r2SCAN+rVV10 gives yttrium and tantalum co-doped Hf0.5Zr0.5O2, antipolar orthorhombic phase (Pbca), at 6.25% and 6.25% of cation sites, respectively (ε_xx = ε_yy = +2% referred to the polar phase's (001) plane, this phase's own lowest-energy orientation, one SQS realization, Hf14Zr14Y2Ta2O64) an average Bader charge of Y of 2.25 e, an average Bader charge of Hf of 2.73 e, an average Bader charge of Zr of 2.69 e, an average Bader charge of Ta of 3.04 e and an average Bader charge of O of -1.35 e.